First-principles data

Formula & Case & Method & Remark & Result \\
\hline
Ti-substituted hexagonal MoSi$_2$(10-11) (one Mo site, 1.2 Å below the Si-terminated surface) & - & rev-vdW-DF2 & - & height of Ti above the clean surface's top atoms -1.04 Å; displacement of Ti from the lattice site 0.16 Å; distance from Ti to the nearest Si 2.55 Å; Bader charge of Ti 1.14 e; largest displacement of a host atom 0.14 Å \\
one Ti atom filling a single Si vacancy 3.8 Å beneath the Co/Si-terminated (110) facet of CoSi$_2$ & - & rev-vdW-DF2 & - & height of Ti above the clean surface's top atoms -3.72 Å; displacement of Ti from the lattice site 0.08 Å; distance from Ti to the nearest Co 2.36 Å; distance from Ti to the nearest Si 2.69 Å; Bader charge of Ti 1.25 e; largest displacement of a host atom 0.13 Å \\
substitutional Ti on the Si site 0.6 Å below the Ni-terminated δ-Ni$_2$Si(100) surface & cell edges b₀ < a₀ < c₀ & rev-vdW-DF2 & - & height of Ti above the clean surface's top atoms -1.04 Å; displacement of Ti from the lattice site 0.44 Å; distance from Ti to the nearest Ni 2.37 Å; Bader charge of Ti 1.20 e; largest displacement of a host atom 0.16 Å \\
stepped Ir(211) with one top-plane Ir atom replaced by Ti & - & rev-vdW-DF2 & - & height of Ti above the clean surface's top atoms 0.04 Å; displacement of Ti from the lattice site 0.12 Å; distance from Ti to the nearest Ir 2.59 Å; Bader charge of Ti 1.36 e; largest displacement of a host atom 0.07 Å \\
Ti in place of one Sc atom 4.9 Å below the Al/Sc-terminated Al3Sc(111) surface & - & rev-vdW-DF2 & - & height of Ti above the clean surface's top atoms -4.94 Å; displacement of Ti from the lattice site 0.02 Å; distance from Ti to the nearest Al 2.86 Å; Bader charge of Ti 0.84 e; largest displacement of a host atom 0.07 Å \\
CsCl-type RuSi(110) slab with one Ti-for-Ru substitution 0.2 Å below its Ru/Si-terminated surface & - & rev-vdW-DF2 & - & height of Ti above the clean surface's top atoms 0.08 Å; displacement of Ti from the lattice site 0.25 Å; distance from Ti to the nearest Si 2.65 Å; distance from Ti to the nearest Ru 2.91 Å; Bader charge of Ti 1.20 e; largest displacement of a host atom 0.18 Å \\
one Ti atom filling a single Si vacancy 3.3 Å beneath the Ni/Si-terminated (010) facet of NiSi & cell edges b₀ < a₀ < c₀ & rev-vdW-DF2 & - & height of Ti above the clean surface's top atoms -3.18 Å; displacement of Ti from the lattice site 0.38 Å; distance from Ti to the nearest Ni 2.40 Å; distance from Ti to the nearest Si 2.75 Å; Bader charge of Ti 1.30 e; largest displacement of a host atom 0.45 Å \\
Ti in place of one Ni atom 0.7 Å below the Si-terminated NiSi2(111) surface & - & rev-vdW-DF2 & - & height of Ti above the clean surface's top atoms -0.25 Å; displacement of Ti from the lattice site 0.47 Å; distance from Ti to the nearest Si 2.53 Å; Bader charge of Ti 1.09 e; largest displacement of a host atom 0.46 Å \\
Ti in place of one Al atom 5.5 Å below the Al-terminated γ-TiAl(110) surface & indices of the four-atom cell & rev-vdW-DF2 & - & height of Ti above the clean surface's top atoms -5.52 Å; displacement of Ti from the lattice site 0.02 Å; distance from Ti to the nearest Ti 2.79 Å; distance from Ti to the nearest Al 2.82 Å; Bader charge of Ti 0.43 e; largest displacement of a host atom 0.06 Å \\
Co(0001) (FM state) with Ti on one Co site 4.0 Å deep & - & rev-vdW-DF2 & - & height of Ti above the clean surface's top atoms -3.96 Å; displacement of Ti from the lattice site 0.00 Å; distance from Ti to the nearest Co 2.48 Å; Bader charge of Ti 1.19 e; change in the slab's magnetic moment -4.5 μB; largest displacement of a host atom 0.07 Å \\
substitutional Ti at a top-layer Al site of the Al-terminated θ-CuAl$_2$(001) surface & - & rev-vdW-DF2 & - & height of Ti above the clean surface's top atoms -0.09 Å; displacement of Ti from the lattice site 0.74 Å; distance from Ti to the nearest Al 2.69 Å; distance from Ti to the nearest Cu 2.72 Å; Bader charge of Ti 0.86 e; largest displacement of a host atom 0.90 Å \\
Ti-substituted tetragonal WSi$_2$(112) (Si-terminated, one Si → Ti, site depth 0.5 Å) & titanium relaxes away from the ideal site & rev-vdW-DF2 & - & height of Ti above the clean surface's top atoms 0.23 Å; displacement of Ti from the lattice site 1.22 Å; distance from Ti to the nearest Si 2.48 Å; distance from Ti to the nearest W 2.68 Å; Bader charge of Ti 1.07 e; largest displacement of a host atom 0.83 Å \\
single substitutional Ti impurity in the surface plane of Pd(100) & - & rev-vdW-DF2 & - & height of Ti above the clean surface's top atoms -0.21 Å; displacement of Ti from the lattice site 0.21 Å; distance from Ti to the nearest Pd 2.58 Å; Bader charge of Ti 1.38 e; largest displacement of a host atom 0.14 Å \\
Ti substituting for one Si atom at a depth of 5.1 Å in Si-terminated PtSi(011) & cell edges b₀ < a₀ < c₀ & rev-vdW-DF2 & - & height of Ti above the clean surface's top atoms -5.08 Å; displacement of Ti from the lattice site 0.29 Å; distance from Ti to the nearest Pt 2.50 Å; distance from Ti to the nearest Si 2.86 Å; Bader charge of Ti 1.46 e; largest displacement of a host atom 0.40 Å \\
one Ti atom filling a single Co vacancy 4.1 Å beneath the Al/Co-terminated (110) facet of CoAl & - & rev-vdW-DF2 & - & height of Ti above the clean surface's top atoms -3.99 Å; displacement of Ti from the lattice site 0.15 Å; distance from Ti to the nearest Al 2.57 Å; distance from Ti to the nearest Co 2.64 Å; Bader charge of Ti 0.88 e; largest displacement of a host atom 0.24 Å \\
Ti substituting for one Rh atom at a depth of 2.2 Å in Rh(111) & - & rev-vdW-DF2 & - & height of Ti above the clean surface's top atoms -2.08 Å; displacement of Ti from the lattice site 0.08 Å; distance from Ti to the nearest Rh 2.60 Å; Bader charge of Ti 1.41 e; largest displacement of a host atom 0.04 Å \\
Ni(111) (FM state) with Ti on one Ni site 4.0 Å deep & - & rev-vdW-DF2 & - & height of Ti above the clean surface's top atoms -3.97 Å; displacement of Ti from the lattice site 0.04 Å; distance from Ti to the nearest Ni 2.48 Å; Bader charge of Ti 1.27 e; change in the slab's magnetic moment -3.8 μB; largest displacement of a host atom 0.07 Å \\
Ti in place of one N atom 4.8 Å below the N-terminated ε-TaN(10-11) surface & titanium relaxes away from the ideal site & rev-vdW-DF2 & metastable, as a structure with a displaced host atom lies over 1 eV lower & height of Ti above the clean surface's top atoms -4.32 Å; displacement of Ti from the lattice site 0.99 Å; distance from Ti to the nearest Ta 2.21 Å; distance from Ti to the nearest N 2.22 Å; Bader charge of Ti 0.43 e; largest displacement of a host atom 0.64 Å \\
Ti in place of one Si atom in the top plane of the Si-terminated NbSi2(10-12) surface & - & rev-vdW-DF2 & - & height of Ti above the clean surface's top atoms 0.28 Å; displacement of Ti from the lattice site 0.67 Å; distance from Ti to the nearest Si 2.50 Å; distance from Ti to the nearest Nb 2.63 Å; Bader charge of Ti 0.73 e; largest displacement of a host atom 0.16 Å \\